Formula; Symmetry; Case; Functional; Result
alpha-oxygen; -; -; HSE06+D3(BJ); mean atomic volume 18.7 A^3/atom
Mg-La-Y compound MgLaY; I4mm; +1.12% shear strain between [110] and [001]; OFR2; density of states within about 0.4 eV of the Fermi energy 1.242 states/eV per atom
TaNbO2Br4I2; Cm; +1.6% uniaxial strain along [001]; HSE06+D3(BJ); computed band gap E_g 1.74 eV
Hg2Cd3S4Se; R3m; +1% biaxial strain in the (0001) plane; LDA; mean atomic volume 25.5 A^3/atom